Computed values

(001) ordered RhAs0.5Sb0.5 surface [P21/c, no. 14], 14.4 Å thick film by r2SCAN+SOC -> electronic density of states near the Fermi level (within about 0.2 eV) 0.608 states/eV per atom
(110) CuInSn surface [F-43m, no. 216], 8.9 Å thick film by GAM (remark: doubtful) -> electronic density of states near the Fermi level (within about 0.2 eV) 0.316 states/eV per atom
(110) Nb5W3 surface [P4/mmm, no. 123], 6.8 Å thick film by r2SCAN+SOC -> electronic density of states near the Fermi level (within about 0.2 eV) 1.002 states/eV per atom
ScAu8Ag2, film with its surfaces parallel to the (100) planes, film thickness ~14 Å, plane indexed on the ordered lattice by vdW-DF-cx (remark: doubtful) -> electronic density of states near the Fermi level (within about 0.2 eV) 0.288 states/eV per atom
Rh2Ga5 [C2/c], (001) surface, 10.7 Å film by DFT-PBEsol -> electronic density of states near the Fermi level (within about 0.2 eV) 0.300 states/eV per atom
(010) Y3Ir surface [Pnma, no. 62], 13.8 Å thick film by optPBE-vdW -> electronic density of states near the Fermi level (within about 0.2 eV) 1.251 states/eV per atom
(110) IrPtSi surface [F-43m, no. 216], 11.9 Å thick film by DFT-PBEsol -> electronic density of states near the Fermi level (within about 0.2 eV) 0.422 states/eV per atom
(11-20) Ni3AuInBi surface [P3m1, no. 156], 6.6 Å thick film by AM05 -> electronic density of states near the Fermi level (within about 0.2 eV) 0.742 states/eV per atom
(101) V6Ga2C surface [I4/mmm, no. 139], 4.4 Å thick film by DFT (LDA) -> electronic density of states near the Fermi level (within about 0.2 eV) 1.322 states/eV per atom
Sr3MgIn2, (110) film, about 9 Å thick by DFT-PBEsol -> electronic density of states near the Fermi level (within about 0.2 eV) 1.034 states/eV per atom
L12 Fe3Ga [Pm-3m], (311) surface, 6.5 Å film by r2SCAN+rVV10 -> electronic density of states near the Fermi level (within about 0.2 eV) 0.657 states/eV per atom, degree of spin polarisation around EF -43.76 %, largest single-site spin moment (m_max) 3.011 μ_B
(100) Ni3Sb surface [I4/mmm, no. 139], 5.5 Å thick film by HISS -> electronic density of states near the Fermi level (within about 0.2 eV) 0.477 states/eV per atom